Calculated properties

Formula; System; Method; Remark; Molecular adsorption energy (negative if bound) [eV]
pristine W(110); tetrakis(dimethylamido)molybdenum adsorbed, in-plane cell area 1.13 nm²; r²SCAN+rVV10; "a lower, reacted state exists; the adsorbed molecule has a nearly broken bond"; -4.86
pristine Mo(110); HfI4 adsorbed, in-plane cell area 1.12 nm²; rev-vdW-DF2//r²SCAN+rVV10; this method missed its lab check on desorption; -5.21
methylated a-SiO2 slab modeling SiOCH, bearing 2.8 Si-CH3 groups and 1.4 OH groups per nm²; 1-hexene adsorbed, in-plane cell area 1.45 nm²; ωB97M-V//r²SCAN+rVV10; "not checked against measurements; one patch of a glass that a learned potential made; the slab may have a lower form"; -0.70
pristine Ru(0001); "tetrakis(dimethylamido)hafnium adsorbed on a full inhibitor layer of 1-hexyne (bound by BuCCH → C6H9* + ½ H2; 6.3 per nm²), less one molecule per cell,, in-plane cell area 1.57 nm²"; r²SCAN+rVV10; not checked against measurements; -0.60
amorphous Si3N4 with 4.3 NH2 and 4.3 NH per nm²; tris(acetylacetonato)ruthenium adsorbed, 2.33 nm² cell; r²SCAN+rVV10; "not checked against measurements; one patch of a glass that a learned potential made; the slab has a lower form"; -1.18
bare TiN(100) slab; "RuO4 adsorbed on a full inhibitor layer of pyrrole (bound by pyrrole → C4H4N* + ½ H2; 3.9 per nm²), in-plane cell area 1.78 nm²"; r²SCAN+rVV10; "not checked against measurements; the inhibitors move aside, over an unknown barrier"; -5.48
bare Cu(111); (dimethylamino)trimethylsilane adsorbed, 0.88 nm² cell; rev-vdW-DF2//r²SCAN+rVV10; this method missed its lab check on desorption; -0.66
amorphous WO3 with 4.1 OH per nm² (a model of tungsten's native oxide); "MoO2Cl2 adsorbed on a full inhibitor layer of (dimethylamino)trimethylsilane (bound by SiMe3(NMe2) + H* → SiC3H9* + C2H7N; 2.7 per nm²), 1.46 nm² cell"; rev-vdW-DF2//r²SCAN+rVV10; "not checked against measurements; one patch of a glass that a learned potential made"; -0.34
bare amorphous Al2O3 substrate; (dimethylamino)trimethylsilane adsorbed, in-plane cell area 1.11 nm²; optB88-vdW//r²SCAN+rVV10; "not checked against measurements; one patch of a glass that a learned potential made"; -1.96
amorphous Ta2O5 with 4.7 OH per nm²; "MoCl5 adsorbed on a full inhibitor layer of butylphosphonic acid (bound by BuPO3H2 + OH* → PC4H10O3* + H2O; 4.7 per nm²), less one molecule per cell,, 1.27 nm² cell"; HSE06-D3(BJ)//r²SCAN+rVV10; "not checked against measurements; includes a rearrangement of the surface; one patch of a glass that a learned potential made; the reference layer relaxed to a lower form; the slab has a lower form"; -1.31
amorphous HfO2 surface bearing 6.7 OH groups per nm²; "tetrakis(tert-butoxo)hafnium adsorbed on a full inhibitor layer of acetylacetone (enol) (bound by Hacac + OH* → C5H7O2* + H2O; 3.3 per nm²), in-plane cell area 1.19 nm²"; ωB97M-V//r²SCAN+rVV10; "not checked against measurements; crowded by its periodic images; one patch of a glass that a learned potential made"; -1.19